Simulation summary

Crystal & Symmetry & System & Theory & Remark & Isotropic on-site force constant of Ru [eV/Å²] \\
\hline
cubic boron arsenide & - & ruthenium dopant on a boron site, in the q = +1 charge state & hybrid DFT (HSE06) & from a small supercell, whose images affect the defect strongly & 24.0 \\
diamond-cubic Ge & Fd-3m & Ru on Ge's site, neutral & DFT-PBEsol & from a small supercell, whose images affect the defect strongly; the host's gap nearly or wholly closes in this functional; sensitive to a small gap between the defect's levels & 16.7 \\